| crystal | case | method | result |
|---|---|---|---|
| gaseous ClO2⁻ | singlet, anion of: chlorine dioxide | ωB97X-D3(BJ) | Hirshfeld charge of the chlorine atom 0.09 e; per-atom O Hirshfeld charge -0.54 e |
| gaseous ClCN⁺ | doublet, cation of: cyanogen chloride | ωB97X-D3(BJ) | Hirshfeld charge of the chlorine atom 0.56 e; Hirshfeld charge of the carbon atom 0.30 e; Hirshfeld charge of the nitrogen atom 0.14 e; Hirshfeld ρ_s(Cl) 0.30; Hirshfeld ρ_s(C) 0.14; Hirshfeld ρ_s(N) 0.56 |